Simulation summary

EuCu2 in Imma | r2SCAN meta-GGA | interband ε2 (3 eV): 9.1 | interband ε2 (5 eV): 4.6
CaLaSn4 in Cmcm | r2SCAN meta-GGA | interband ε2 (0.5 eV): 70 | interband ε2 (0.75 eV): 56 | interband ε2 (1 eV): 42 | interband ε2 (1.25 eV): 39 | interband ε2 (1.5 eV): 32 | interband ε2 (2 eV): 25
Sr2MgAu2 in Immm | r2SCAN meta-GGA | interband ε2 (0.5 eV): 53 | interband ε2 (0.75 eV): 48 | interband ε2 (1 eV): 38 | interband ε2 (1.25 eV): 24 | interband ε2 (1.5 eV): 14 | interband ε2 (2 eV): 6.4
Sc3PbC in Pm-3m | r2SCAN meta-GGA | interband ε2 (3 eV): 15 | interband ε2 (5 eV): 8.1
Dy2PtAl6Si4 in R-3m | r2SCAN meta-GGA | interband ε2 (0.5 eV): 15 | interband ε2 (0.75 eV): 16 | interband ε2 (1 eV): 21 | interband ε2 (1.25 eV): 18 | interband ε2 (1.5 eV): 17 | interband ε2 (2 eV): 25
Ni2SbSe2 in P63/mmc | r2SCAN+rVV10 | interband ε2 (0.5 eV): 43 | interband ε2 (0.75 eV): 34 | interband ε2 (1 eV): 22 | interband ε2 (1.25 eV): 32 | interband ε2 (1.5 eV): 22 | interband ε2 (2 eV): 19
BaSrMgRh in R3m | r2SCAN+rVV10 | interband ε2 (3 eV): 6.6 | interband ε2 (5 eV): 2.3
Sc4Sn2CN in P-3m1 | r2SCAN meta-GGA | interband ε2 (0.5 eV): 33 | interband ε2 (0.75 eV): 28 | interband ε2 (1 eV): 21 | interband ε2 (1.25 eV): 19 | interband ε2 (1.5 eV): 18 | interband ε2 (2 eV): 17
ScZnGa4 in Immm | r2SCAN meta-GGA | interband ε2 (3 eV): 19 | interband ε2 (5 eV): 6.3
SrCa6Ag2 in C2/m | r2SCAN meta-GGA | interband ε2 (0.5 eV): 81 | interband ε2 (0.75 eV): 39 | interband ε2 (1 eV): 21 | interband ε2 (1.25 eV): 13 | interband ε2 (1.5 eV): 8.6 | interband ε2 (2 eV): 4.4
Ba2NiCuAs2 in P-6m2 | r2SCAN meta-GGA | interband ε2 (3 eV): 5.5 | interband ε2 (5 eV): 5.7
SrPdSn2Si in I4mm | r2SCAN meta-GGA | interband ε2 (0.5 eV): 68 | interband ε2 (0.75 eV): 47 | interband ε2 (1 eV): 37 | interband ε2 (1.25 eV): 16 | interband ε2 (1.5 eV): 12 | interband ε2 (2 eV): 20